DFT results

r2SCAN+rVV10 with HSE06 band edges run on Fm-3m Rh(100) on Pnma LaRhO3(100) (remark: this method failed a lab check: a barrier's change between two metals on one substrate) finished: electron injection barrier = 0.71 eV, hole injection barrier = 1.43 eV
r2SCAN with HSE06 band edges run on Mo3Si contact on Si (110), with Sb segregation (remark: this method failed its lab check) finished: electron injection barrier = 0.39 eV, hole injection barrier = 0.73 eV
r2SCAN+rVV10 with HSE06 band edges run on MoSi2 (001) [I4/mmm]/PtF4 (110) [Fdd2] interface (remark: this method failed a lab check: a barrier's change between two metals on one substrate) finished: electron injection barrier = 2.02 eV, hole injection barrier = 1.28 eV
r2SCAN+rVV10 with HSE06 band edges run on Fe4N (111) [Pm-3m]/Al2O3 (01-12) [R-3c] interface (remark: this method failed a lab check: a barrier's change between two metals on one substrate) finished: electron injection barrier = 3.73 eV, hole injection barrier = 4.47 eV
r2SCAN+rVV10 with HSE06 band edges run on AlB2 (0001) [P6/mmm]/AlAsO4 (0001) [P3121] interface (remark: this method failed a lab check: a barrier's change between two metals on one substrate) finished: electron injection barrier = 0.98 eV, hole injection barrier = 5.26 eV
r2SCAN with HSE06 band edges run on Sb on Cd2SeTe(001) (remark: this method failed a lab check: a barrier's change between two contacts on one III–V crystal; this method failed a lab check: a barrier's change between two nitrides or other such compounds on Si or Ge) finished: electron injection barrier = 0.41 eV, hole injection barrier = 0.69 eV
r2SCAN+rVV10 with HSE06 band edges run on Ag (111)/1L MoSe2 contact (remark: this method failed a lab check: a barrier's change between two contacts, against spectra) finished: electron injection barrier = 0.438 eV, hole injection barrier = 1.367 eV
r2SCAN+rVV10 with HSE06 band edges run on Ir (111) coating on MgO (110) finished: electron injection barrier = 3.37 eV
r2SCAN with hybrid band edges run on amorphous Nb0.6Ta0.4O2.5/Ge gate stack (remark: a learned potential made the glass; this method failed its lab check) finished: CBO (Nb0.6Ta0.4O2.5 relative to Ge) = 1.093 eV, VBO (hole barrier) = 3.344 eV
r2SCAN with hybrid band edges run on amorphous Si0.1Hf0.9O2/InAs gate stack (remark: a learned potential made the glass; this method failed its lab check) finished: CBO (Si0.1Hf0.9O2 relative to InAs) = 3.641 eV, VBO (hole barrier) = 2.602 eV
r2SCAN+rVV10 with HSE06 band edges run on NiGe (001) [Pnma]/Zr3GeO8 (001) [I-42m] interface (remark: this method failed a lab check: a barrier's change between two metals on one substrate) finished: electron injection barrier = 1.58 eV, hole injection barrier = 4.14 eV
r2SCAN with HSE06 band edges run on Ti2In5 on SiGe(001) (remark: this method failed its lab check) finished: electron injection barrier = 0.62 eV, hole injection barrier = 0.42 eV